Computed values

compound & case & theory & remark & result \\
\hline
graphite(0001) & one impact of a neutral 5 eV Ar atom, incident at 60° from the normal, on a line that passes 1.38 Å from C at the top and 1.31 Å from C at the top, slab at 0 K, depths below the host's highest atom, negative above it & r2SCAN molecular dynamics & one trajectory, not a mean & instantaneous penetration depth of the projectile at 1.3 fs -3.42 Å; instantaneous penetration depth of the projectile at 15.6 fs -3.06 Å; instantaneous penetration depth of the projectile at 28.6 fs -2.76 Å; instantaneous penetration depth of the projectile at 41.6 fs -2.49 Å; instantaneous penetration depth of the projectile at 57.2 fs -2.29 Å; instantaneous penetration depth of the projectile at 72.8 fs -2.27 Å \\
clean Cu(111) surface & one impact of a neutral 25 eV H atom, θ = 0° from the surface normal, impact parameters b$_1$ = 0.71 Å and b$_2$ = 1.90 Å (both top-layer Cu), T$_{slab}$ = 0 K, depth = 0 at the topmost host atom, negative above & r2SCAN molecular dynamics & the slab is thin for this impact; one trajectory, not a mean; leaves out the loss to the electrons, which may be larger & instantaneous penetration depth of the projectile at 26.6 fs 10.69 Å \\
H-passivated 2×1 Si(100) surface with each dimer atom capped by a single H & one impact of a neutral 25 eV Ar atom, incident along the normal, on a line that passes 1.92 Å from Si 1.2 Å below the top and 0.14 Å from Si 2.5 Å below the top, slab at 0 K, depths below the host's highest atom, negative above it & r2SCAN molecular dynamics & the slab is thin for this impact; one trajectory, not a mean & instantaneous penetration depth of the projectile at 40.2 fs 1.13 Å; instantaneous penetration depth of the projectile at 42.1 fs 1.22 Å; instantaneous penetration depth of the projectile at 166.7 fs 2.22 Å; instantaneous penetration depth of the projectile at 292.1 fs 3.01 Å; instantaneous penetration depth of the projectile at 417.5 fs 3.83 Å; instantaneous penetration depth of the projectile at 542.9 fs 3.44 Å \\
rearranged form of amorphous SiO2 with F & one impact of a neutral 25 eV Ar atom, incident along the normal, aimed at a point 0.1 Å from the middle of the widest gap between the top atoms, on a line that passes 1.84 Å from F 0.5 Å below the top and 1.56 Å from O 1.2 Å below the top, slab at 0 K, depths below the host's highest atom, negative above it & r2SCAN molecular dynamics & one trajectory, not a mean; a learned potential made the glass & instantaneous penetration depth of the projectile at 482.4 fs -2.25 Å \\
clean W(100) surface & one impact of a neutral 25 eV He atom, θ = 0° from the surface normal, impact parameters b$_1$ = 1.29 Å and b$_2$ = 1.64 Å (both top-layer W), T$_{slab}$ = 0 K, depth = 0 at the topmost host atom, negative above & r2SCAN molecular dynamics & one trajectory, not a mean & instantaneous penetration depth of the projectile at 0.4 fs -3.27 Å; instantaneous penetration depth of the projectile at 2.3 fs -2.62 Å; instantaneous penetration depth of the projectile at 4.1 fs -1.97 Å; instantaneous penetration depth of the projectile at 6 fs -1.32 Å; instantaneous penetration depth of the projectile at 8 fs -0.68 Å; instantaneous penetration depth of the projectile at 10.2 fs -0.04 Å \\
restructured a-Si$_3$N$_4$ with NH$_2$ and NH & one impact of a neutral 35 eV Ar atom, incident along the normal, aimed at a point 0.1 Å from the middle of the widest gap between the top atoms, on a line that passes 1.87 Å from H 2.1 Å below the top and 0.54 Å from N 3.1 Å below the top, slab at 0 K, depths below the host's highest atom, negative above it & r2SCAN molecular dynamics & the slab is thin for this impact; one trajectory, not a mean; a learned potential made the glass & instantaneous penetration depth of the projectile at 1 fs -0.60 Å; instantaneous penetration depth of the projectile at 6 fs 0.05 Å; instantaneous penetration depth of the projectile at 11 fs 0.70 Å; instantaneous penetration depth of the projectile at 16.1 fs 1.34 Å; instantaneous penetration depth of the projectile at 22 fs 1.98 Å; instantaneous penetration depth of the projectile at 31.1 fs 2.60 Å \\
bare m-HfO$_2$($\bar{1}$11) surface & one impact of a neutral 25 eV Ne atom, incident along the normal, aimed at a point 0.1 Å from the highest Hf atom, on a line that passes 1.69 Å from O at the top and 0.10 Å from Hf 0.9 Å below the top, slab at 0 K, depths below the host's highest atom, negative above it & r2SCAN molecular dynamics & one trajectory, not a mean & instantaneous penetration depth of the projectile at 27.3 fs -1.02 Å; instantaneous penetration depth of the projectile at 32.5 fs -1.66 Å; instantaneous penetration depth of the projectile at 37.7 fs -2.29 Å \\
clean Pt(111) surface & one impact of a neutral 4 eV Xe atom, polar angle of incidence 45°, impact parameters of 1.53 Å and 1.54 Å with respect to two first-layer Pt atoms, surface temperature 0 K, depth counted downward from the top host atom & r2SCAN molecular dynamics & one trajectory, not a mean & instantaneous penetration depth of the projectile at 1.3 fs -4.39 Å; instantaneous penetration depth of the projectile at 27.2 fs -3.93 Å; instantaneous penetration depth of the projectile at 53.7 fs -3.47 Å; instantaneous penetration depth of the projectile at 80.2 fs -3.00 Å; instantaneous penetration depth of the projectile at 107.2 fs -2.55 Å; instantaneous penetration depth of the projectile at 136.3 fs -2.16 Å \\